crystal, symmetry, system, theory, result
orthorhombic AuMgSr, Pnma, "(010) surface plane, 8.9 Å thick film", r2SCAN, theoretical Eg 0.0 eV
orthorhombic BiSc₄Sn, Imma, -, r2SCAN, average distance between Bi and its 9 nearest neighbours 3.079 Å
tetragonal Co₂NiPd, I4̄m2, "neutral cobalt monovacancy (site 2 of 2), supercell size: 32 atoms", r2SCAN, mean outward relaxation of the nearest neighbours around the defect -0.019 Å; largest displacement magnitude among host-lattice atoms 0.049 Å
Hf2Zr2N3, Cm, "S substituting for N (site 3 of 6), 1 in 18", r2SCAN, energy of substitution 2.1 eV